DFT results

When Pd₁₂AuGe₃ (P4/mmm) (on the lattice of Pd12AuSn3) is calculated with DFT-PBEsol, the density of states within about 0.4 eV of the Fermi level is 0.836 states/eV per atom.